Mo2Cr3B4 (molybdenum chromium boride) (space group P2_1/c, #14) by r2SCAN -> elastic constant C44 191 GPa, elastic constant C55 186 GPa, elastic constant C66 241 GPa, elastic constant C15 -14.0 GPa, elastic constant C25 7.7 GPa, elastic constant C35 -54.8 GPa
Ta2S3 (space group P21/m) by r2SCAN -> elastic constant C44 66.3 GPa, elastic constant C55 68.2 GPa, elastic constant C66 45.5 GPa, elastic constant C15 10.3 GPa, elastic constant C25 15.5 GPa, elastic constant C35 21.0 GPa
Zr-Be compound ZrBe5 (space group P6/mmm, #191) by r2SCAN -> elastic constant C11 244 GPa, elastic constant C12 92.6 GPa, elastic constant C13 52.8 GPa, elastic constant C33 278 GPa, elastic constant C44 169 GPa
As4 Hf1 Ni2 Pd2 Ti1 Zr1 (space group Pm, #6) by r2SCAN -> elastic constant C46 -0.9 GPa
La-Rh-Al compound La2Rh3Al5 (space group Ibam, #72) by r2SCAN -> elastic constant C11 148 GPa, elastic constant C12 93.6 GPa, elastic constant C13 78.1 GPa, elastic constant C22 174 GPa, elastic constant C23 72.5 GPa, elastic constant C33 165 GPa
Mg-Zn-Sn compound MgZnSn (space group P6_3mc, #186) by r2SCAN -> elastic constant C11 91.4 GPa, elastic constant C12 63.9 GPa, elastic constant C13 28.6 GPa, elastic constant C33 89.1 GPa, elastic constant C44 24.6 GPa
Li2Ni12P7 (lithium nickel phosphide) (space group P-6, #174) by r2SCAN -> elastic constant C11 272 GPa, elastic constant C12 141 GPa, elastic constant C13 123 GPa, elastic constant C33 216 GPa, elastic constant C44 37.9 GPa
Ta-Pt compound TaPt3 (space group P2_1/m, #11) by r2SCAN -> elastic constant C11 451 GPa, elastic constant C12 196 GPa, elastic constant C13 205 GPa, elastic constant C22 481 GPa, elastic constant C23 182 GPa, elastic constant C33 465 GPa